TiN [Fm3̄m, no. 225], ordered substitutional alloy with Ta occupying 1/8 of the Ti sites, neutral Ti7TaN8 cell of symmetry Fm-3m, in tension along [100], other stresses relaxed
functional: r²SCAN
interatomic distance of the most elongated Ti-N neighbor pair at 12.5% strain in tension: 2.457 angstrom
interatomic distance of the most elongated Ti-N neighbor pair at 15% strain in tension: 2.532 angstrom
interatomic distance of the most elongated Ti-N neighbor pair at 17.5% strain in tension: 2.617 angstrom